[RPBE//PBE0-D3(BJ)] gas-phase reaction SiH3N(CH3)2 → SiH2N(CH3)2 + H (remark: not checked against measurements): heat of reaction, ΔH, at 298 K = 336.2 kJ/mol